Task: estimate the harmonic transition-state theory on optB88-vdW//rev-vdW-DF2 result for CH₃OH* + O* -> CH₃O* + OH* on Mo (321) (remark: the same calculation in rev-vdW-DF2 missed its lab check on barriers; no saddle was found on the path).
Answer: lg(k_rev/s⁻¹) at 300 °C, site-normalised, unit coverages 4.1

Q: What does harmonic transition-state theory on optB88-vdW//rev-vdW-DF2 give for the reaction Si2H6* → 2 SiH3* on Mo/Si-terminated tetragonal MoSi2(110) (remark: the same calculation in rev-vdW-DF2 missed its lab check on barriers; it probably has a faster way to split)?
A: The lg(k_rev/s⁻¹) at 300 °C, site-normalised, unit coverages is 8.7 and the log10 of the probability of reaction per surface impingement from the gas at 300 °C is 0.0.

Q: What does harmonic transition-state theory on optB88-vdW//rev-vdW-DF2 give for HI* + F* → HF* + I* on Ru(0001) (remark: the same calculation in rev-vdW-DF2 missed its lab check on barriers)?
A: The lg(k_rev/s⁻¹) at 300 °C, site-normalised, unit coverages is 0.1.